Q: What does hybrid DFT (HSE06) give for MoCr7 in I4/mmm (at 6 GPa)?
A: The bulk modulus is 315 GPa.

Task: estimate the DFT (r2SCAN) result for PbMnC2O6 in R-3m.
Answer: density 5.184 g/cm³, mean distance to the nearest neighbour 1.532 Å, lattice constant a 5.035 Å, lattice constant c 16.73 Å and mean distance from the Mn site to its 6 nearest neighbours 2.127 Å